DFT (r2SCAN) run on rhombohedral ZrHf3O (R-3m), Sn_Zr center, 1 out of 7 finished: substitution energy = 0.0 eV
PET-OMat-S (machine-learned potential) run on half-Heusler RuVSb, Mn_Ru center, 1 out of 8 finished: substitution energy = 0.4 eV
TM run on L12 Ni3Mn, Ge_Ni center, 1 out of 24 (remark: doubtful: it includes the strain energy of another functional's geometry) finished: substitution energy = -1.0 eV
AM05 run on tetragonal Ni2PdS4 (I41/amd), Zn_Ni center, 1 out of 8 (remark: doubtful: it includes the strain energy of another functional's geometry) finished: substitution energy = 0.8 eV
PET-MAD-S 1.6 (machine-learned potential) run on trigonal Ga2B4As3Sb3 (P3m1), Be_B center (site 3 of 4), 1 out of 12 finished: substitution energy = 0.0 eV
vdW-DF2 run on B20 CoSi (P213), Be_Co center, 1 out of 16 finished: substitution energy = 1.7 eV
hybrid DFT (HSE06) run on L12 Fe3Ge, Be_Fe center, 1 out of 24 (remark: doubtful) finished: substitution energy = 0.3 eV
SG4 run on tetragonal Ni2HfSi2 (I4/mmm), K_Hf center, 1 out of 5 finished: substitution energy = 4.4 eV
hybrid DFT (HSE06) run on tetragonal FeScSi (P4/nmm), Cu_Fe center, 1 out of 8 finished: substitution energy = -0.5 eV
SevenNet-0 (machine-learned potential) run on cubic InNaGe (F-43m), Mg_Na center, 1 out of 8 finished: substitution energy = -0.2 eV
DFT (r2SCAN) run on tetragonal Hg19Rb5 (I4/m), Cd_Hg center (4-fold site), 1 out of 19 finished: substitution energy = 0.3 eV
r2SCAN+rVV10 run on trigonal Ge3Zr2TiO9 (P3), Ga_Ge center (site 2 of 3), 1 out of 9 finished: substitution energy = 0.4 eV